Computed values

When Li7CuO2(O2)4 (C2/m) is calculated with PBE, the ΔE_f is -1.16 eV/atom. We ran r2SCAN+rVV10 on Cs2ThO3 (Immm) and found that its ΔE_f is -2.63 eV/atom. We ran PBE on sulvanite-type Cu3VSe4 and found that its ΔE_f is -0.49 eV/atom. We ran r2SCAN+rVV10 on Na5LiBi2 (R3m) and found that its ΔE_f is -0.50 eV/atom. When CuI (Pmm2) is calculated with vdW-DF-cx, the ΔE_f is -0.01 eV/atom. Experimentally, CuI (F-43m) has a formation enthalpy of -67.8 kJ/mol (298.15 K). We ran PBE on Pr3Au3Bi4 (I-43d) and found that its ΔE_f is -0.75 eV/atom. We ran HSE06 on TiO2-II (Pbcn) and found that its ΔE_f is -3.18 eV/atom. As measured, TiO2 (phase not stated) has a formation enthalpy of -944.7 kJ/mol (298 K). We ran r2SCAN+rVV10 on BaZnBr4 (I-42m) and found that its ΔE_f is -1.76 eV/atom.